Simulation summary

gas-phase reaction TiBr2 → TiBr + Br; a collision-limit estimate on PBE0-D3(BJ) (remark: not checked against measurements); log10 of the upper-bound first-order rate constant (s⁻¹) in the high-pressure limit at 200 °C -29.6; log10 of the upper-bound first-order rate constant (s⁻¹) in the high-pressure limit at 300 °C -21.6; log10 of the upper-bound first-order rate constant (s⁻¹) in the high-pressure limit at 400 °C -15.9
polar orthorhombic (Pca21) ZrO<sub>2</sub> with Ga on 6.25% of the cation sites and Nb on 6.25% of the cation sites, stress-free, one quasi-random Zr28Ga2Nb2O64 cell, uniform polarization reversal with oxygen crossing the cation planes, through Pbcm; HSE06 on r2SCAN+rVV10 geometries; calculated bandgap (at the transition state) 4.80 eV
AlH(CH<sub>3</sub>)<sub>2</sub>I(a) → AlH(CH<sub>3</sub>)<sub>2</sub>(a) + I(a) on the Al-terminated (110) face of Al<sub>3</sub>Ta; optB88-vdW//rev-vdW-DF2 (remark: this method puts whole depositions too far uphill); reaction energy relative to isolated adsorbed species, without coadsorbate interactions -0.23 eV
scission of surface-bound Co(PF<sub>3</sub>)<sub>3</sub> into surface-bound Co(PF<sub>3</sub>)<sub>2</sub> and PF<sub>3</sub> on the Co/Si termination of CoSi(100); r2SCAN+rVV10//rev-vdW-DF2 (remark: the same calculation in rev-vdW-DF2 missed its lab check; no saddle, as the path falls straight to the products; the slab's lower magnetic state isn't used); E<sub>a</sub> along the proposed path (from the adsorbed reactant) 0.28 eV
otherwise clean Si(001)-2×1, band of the Si-Si stretch of SiH2 bonded to two Si (mixed with the motion of the slab's own bonds; the higher in wavenumber of 2 such; one mode per cell) at the reacting site before the step SiH2* → Si* + H2(g) (bridging the two atoms of one dimer (Si and Si)), 2.4 nm² cell; GGA-PBEsol; harmonic frequency ω 502 cm^-1
gas-phase dissociative ionization e⁻ + SiH3(vinyl) → SiH2(vinyl)⁺ + H + 2 e⁻; r2SCAN-D4//ωB97X-D3(BJ) (remark: not checked against measurements); thermochemical onset at 0 K 10.94 eV
amorphous SiO2 with 4.1 OH per nm², reaction [C2H3O2]* + Ru(acac)2(CO)2 → [C2H3O2]Ru(acac)2(CO)* + CO (Ru(acac)2(CO)2 = bis(acetylacetonato)dicarbonylruthenium) at a full inhibitor layer of acetic acid (bound by AcOH + OH* → C2H3O2* + H2O; 3.4 per nm²), less one molecule per cell,, 1.45 nm² cell; HSE06-D3(BJ)//r2SCAN+rVV10 (remark: not checked against measurements; one patch of a glass that a learned potential made; the separated products may be too high; the slab has a lower form); reaction energy to the fully separated products, referenced to the separated reactants 0.38 eV
180° polarization domain wall on (10-10) in wurtzite-structure Zn<sub>0.833</sub>Cd<sub>0.167</sub>O, the zigzag inversion boundary IDB*, one random arrangement of 216 sites; r2SCAN+rVV10; single-domain lattice constant a 3.285 Å; single-domain lattice parameter c 5.279 Å
non-crystalline Al<sub>2</sub>O<sub>3</sub> with 7.2 F atoms per square nanometre, ligand transfer F* + TiCl4 → Cl* + TiFCl3, which hands Cl to a top Al atom (originally bonded to 2 O and 2 F), 1.11 nm² cell; transition-state theory on RPBE//r2SCAN+rVV10 (remark: r2SCAN+rVV10 missed its lab check on barriers; a higher saddle may lie on the way; a lower path may exist; much of the barrier may be the way back from a partly reacted state; one patch of a glass that a learned potential made; the products lie above the transition state; the surface is metastable, as it has a lower form; this method's largest rise lies between other states); log10 of the gas-surface reaction rate per open site in s⁻¹ at 1 Torr and 150 °C, gas phase as the initial state -8.3; log10 of the gas-surface reaction rate per open site in s⁻¹ at 1 Torr and 250 °C, gas phase as the initial state -6.7; log10 of the gas-surface reaction rate per open site in s⁻¹ at 1 Torr and 350 °C, gas phase as the initial state -5.6
overall reaction IrH(PF<sub>3</sub>)<sub>4</sub>(g) + (1/4)CH<sub>3</sub>CH<sub>2</sub>OH(g) → Ir(s) + 4PF<sub>3</sub>(g) + (1/2)CH<sub>4</sub>(g) + (1/4)H<sub>2</sub>O(g); optB88-vdW//rev-vdW-DF2 (remark: this method missed its lab check, putting depositions too far uphill); ΔE<sub>elec</sub> of reaction 1.57 eV; Δ<sub>r</sub>G at 200 °C, p<sub>i</sub> = 1 bar for every gas -1.28 eV; Δ<sub>r</sub>G at 300 °C, p<sub>i</sub> = 1 bar for every gas -1.83 eV; Δ<sub>r</sub>G at 400 °C, p<sub>i</sub> = 1 bar for every gas -2.36 eV
parallel-stacked bilayer InSe halfway between the AbbA BccB and AbbA CaaC stackings, sites lettered from the bottom, anions in capitals, doped by two symmetric gates, carriers at 300 K, atoms held fixed; LDA (remark: not checked against measurements); electronic free energy relative to AbbA BccB stacking with 3×10¹³ electrons per cm² 20.72 meV per unit cell
gas-phase reaction Ni(CH2CHCH2)Cp → NiHCp + CH2CCH2; PBE0-D3(BJ) (remark: not checked against measurements); ΔH<sub>r</sub>(T = 298 K) 256.6 kJ/mol; entropy change of the reaction at 298 K and 1 bar 189 J/(mol K)
O at an interstitial site in amorphous InGaZnO<sub>4</sub> formed by cooling at 3 K/ps, at a site where it rests at charge 0 as a peroxide ion, with O bonded to Zn at 2.05 Å, In at 2.24 Å, In at 2.26 Å, and O bonded to In at 2.13 Å, In at 2.17 Å; HSE06 (remark: a learned potential made the glass; not checked against measurements, and a related check on crystals missed; the RPA puts such levels lower in energy; one site in one model; includes a lasting rearrangement of the glass); E<sub>c</sub> − ε(0/-2) 0.94 eV
the gas-phase dissociative ionization e⁻ + c-Si5H10 → H9Si5⁺ (SMILES [SiH]1[SiH2][SiH2][SiH2][SiH2]1) + H + 2 e⁻, parent molecule: cyclopentasilane; CCSD(T)//ωB97X-D3(BJ) (remark: not checked against measurements); thermochemical onset at 0 K 10.41 eV
gas-phase reaction MoO2Br2 + Si(OCH3)(OSiH3)3 → MoO2(CH3O)Br + SiBr(OSiH3)3, second reactant: a molecular model of a methoxy group; surface modeled: silica; ωB97M-V//ωB97X-D3(BJ); Eckart-barrier tunneling enhancement factor at the highest saddle point at 100 °C 1; Eckart-barrier tunneling enhancement factor at the highest saddle point at 200 °C 1; Eckart-barrier tunneling enhancement factor at the highest saddle point at 300 °C 1; Eckart-barrier tunneling enhancement factor at the highest saddle point at 400 °C 1
amorphous In-Zn oxide (In:Zn = 1:1), Zn atom (bonded to 4 O at 1.93 to 2.06 Å), defect-free, quenched sample 3; HSE06 on r2SCAN geometries (remark: such values missed their lab check; a learned potential made the glass); ⁶⁷Zn quadrupole coupling constant (C_Q) -15.5 MHz
bixbyite In<sub>2</sub>O<sub>3</sub> in Ia-3, No. 206, Cr<sub>In</sub>, in its lowest form at each charge; HSE06 (remark: its two charges lie on unlike sites or axes; not checked against measurements); ε(+1/0) − E<sub>v</sub> 1.21 eV; pressure coefficient of the (+1/0) transition level relative to the valence band maximum 11 meV/GPa; pressure coefficient of E<sub>C</sub> − ε(+1/0) 26 meV/GPa
adlayer of Cp on Si-terminated tetragonal MoSi2(112), 1.65 nm² cell; rev-vdW-DF2 (remark: the surface itself rearranges; a forced packing, past saturation); Φ(θ = 6.1 nm⁻²) 4.05 eV; mean Bader charge per adsorbate at 6.1 per nm² -0.64 e
wurtzite ZnO doped with Hf (2.08% of cation sites), charge-compensated by cation vacancies (2.08% of cation sites), stress-free, one quasi-random Zn46HfO48 cell; r2SCAN+rVV10; crystallographic density 5.814 g/cm³; effective frequency of polar phonons polarized perpendicular to c 395 cm^-1; effective frequency of polar phonons polarised along c 352 cm^-1
(O<sub>2</sub>)_i in amorphous In–Ga–Zn–O (In:Ga:Zn = 1:2:1), at a site beside a void where it rests at charge 0 as a triplet O2 molecule, with O bonded to no metal, and O bonded to no metal; HSE06 (remark: a learned potential made the glass; not checked against measurements, and a related check on crystals missed; one site in one model; includes a lasting rearrangement of the glass); E<sub>c</sub> − ε(0/-2) 0.86 eV; E<sub>c</sub> − ε(-1/-2) 0.96 eV
wurtzite AlN with Zn on 8.33% of the cation sites and Zr on 8.33% of the cation sites, (0001) film at 0% biaxial strain, one quasi-random Al40Zn4Zr4N48 cell; GGA-PBEsol (remark: not checked against measurements); lattice parameter a 3.171 Å; cell length c 5.015 Å
a regular Si-O bond near the interface of amorphous La2O3 on amorphous SiO2, 2.7 Å into the amorphous SiO2 from interface 1, total charge 0, reaction: Si-O + H2O → Si-OH + H-O; r²SCAN (remark: one path at one site in one model; not checked against measurements); E<sub>IS</sub> relative to neutral site + H<sub>2</sub>O(g) 0.64 eV; final-state energy relative to the isolated neutral site and gas-phase H<sub>2</sub>O -0.95 eV
Pd in Fm-3m, Cl migration by the interstitial mechanism; r2SCAN+rVV10 + harmonic transition-state theory on rescaled r2SCAN geometries and vibrations (remark: not checked against measurements; run without spin, though r2SCAN would give the crystal moments; most of the impurity would be trapped at vacancies, so a measured diffusivity would be lower); log10 diffusivity (m²/s, T = 100 °C) -11.8; log10 diffusivity (m²/s, T = 400 °C) -9.3; log10 diffusivity (m²/s, T = 800 °C) -8.2; Arrhenius activation energy E<sub>a</sub> of diffusion at 400 °C 0.41 eV; log10 of the diffusion pre-exponential factor D<sub>0</sub> (m²/s) at 400 °C -6.3
φ-AgIn<sub>2</sub>, averaged over orientations, single crystal with fully diffuse surfaces; PBEsol + a Boltzmann size-effect model (remark: not checked against measurements; its bulk resistivity comes from a calculation that missed its lab check); line resistivity at 295 K (5 nm CD, aspect ratio 1) 28.2 uOhm cm; line resistivity at 295 K (10 nm CD, aspect ratio 1) 18.8 uOhm cm; line resistivity at 295 K (20 nm CD, aspect ratio 1) 14.0 uOhm cm; line resistivity at 295 K (50 nm CD, aspect ratio 1) 11.3 uOhm cm